1. ScNb₂O₆(010) slab in P2₁/c, #14, slab thickness = 9.5 Å: r²SCAN electron affinity χ 4.15 eV
2. AuSn₅P₄(100) slab in I4/mmm, #139, slab thickness = 7.8 Å: rev-vdW-DF2 electronic DOS in a window of about ±0.2 eV centered on the Fermi energy 0.376 states/eV per atom
3. B27-TiB, F replacing B, 1 in every 16 substituted: PBEsol energy of substitution -0.22 eV
4. WReS2Te2 in Cm: r2SCAN+D3(BJ) electronic DOS in a window of about ±0.4 eV centered on the Fermi energy 0.184 states/eV per atom